DFT results

H interstitial in amorphous In-Si-O (In:Si = 5:1), structure 4, 155 atoms per cell, E_F = E_C, μ = ½E(H₂) / DD-PBE0 (remark: a learned potential made the glass; not checked against measurements; includes a lasting rearrangement of the glass) / defect formation energy at the lowest-energy site (q = -1, OH beside two trapped electrons): -0.35 eV